Calculated properties

At the PBE+D3(BJ) level, the (100) surface of Ga2PAs (Pmn21) (7.9 Å film) (remark: doubtful: it includes the strain energy of another functional's geometry) shows a surface energy per unit area of 0.82 J m⁻².
At the r2SCAN level, the (001) surface of erlichmanite (OsS2) (d_slab = 5.6 Å) shows an electron affinity (EA) of 4.15 eV.
At the PBEsol level, a neutral N monovacancy (site 1 of 4) in Al2TaNbN4O2 (P1, No. 1) (30-atom simulation cell, with respect to the elemental phases) shows a ΔEf of 4.30 eV.
According to r2SCAN, Al2Ga4P2As3Sb (Cm, No. 8) has a calculated band gap Eg of 0.83 eV.
According to PBEsol, a neutral Sr monovacancy in BaSrSi4 (I-4m2, No. 119) (supercell of 30 atoms) has an average outward displacement of the defect's nearest neighbors of -0.016 Å and a displacement d_max of the most displaced host atom of 0.052 Å.
According to PBE, the (10-10) surface of WAl5 (P6_322, No. 182) (d_slab = 4.3 Å) has a surface energy per unit area of 1.92 J m⁻².
At the PBE level, the (010) surface of AlNbO4 (Cmmm, No. 65) (d_slab = 12.9 Å) shows an ionization energy of 7.17 eV.
At the TPSS level, In2GaAlO6 (R3, No. 146) shows a hole effective mass (harmonic mean over directions) of 1.849 m0.
At the PBEsol level, BAl3N4 (Pm) shows an average high-frequency dielectric constant of 4.785 and an orientationally averaged refractive index in the long-wavelength limit of 2.187.
According to PBE+D3(BJ), a neutral Ti monovacancy in TiPtSe2Te2 (Pm, No. 6) (supercell of 24 atoms) has an average outward displacement of the defect's nearest neighbors of -0.049 Å and a displacement d_max of the most displaced host atom of 0.704 Å.
At the PBE level, a neutral Ba vacancy in Ba2ScTaO6 (P4/mmm) (30-atom cell) shows an average outward displacement of the defect's nearest neighbors of 0.066 Å and a displacement d_max of the most displaced host atom of 0.116 Å.
According to r2SCAN, the (010) surface of Cd5HgS6 (Cm, No. 8) (d_slab = 18.9 Å) has an ionization energy of 6.09 eV.
At the PBEsol level, the (110) surface of zircon-type BNbO4 (d_slab = 6.6 Å) shows a mean nearest-neighbour (NN) spacing of 1.573 Å, a slab thickness between the outermost nuclei of 6.169 Å and a shortest interatomic contact of 1.467 Å.
In experiments on Si3N4 (phase not stated), the mean surface energy is 1.8 J/m² (clean powder). According to AM05, the (0001) surface of beta-Si3N4 (P6_3/m, No. 176) (d_slab = 7.3 Å) (remark: doubtful: it includes the strain energy of another functional's geometry) has a surface energy per unit area of 2.93 J m⁻².
At the PET-OMAD-S (machine-learned potential) level, a neutral Pb monovacancy in Li2PbIn (P4/mmm, No. 123) (32-atom simulation cell, with respect to the elemental phases) shows a ΔEf of 0.79 eV.
At the r2SCAN level, Hf substituting for Y in YGe3 (C2/c) (1 in 8) shows a cell parameter a of 3.990 Å, a cell length b of 20.86 Å, a lattice parameter c of 3.897 Å, a doped-site bond distance d_avg, averaged over the 10 nearest neighbours of 2.952 Å and a relative variation of the volume per atom of -1.950 %.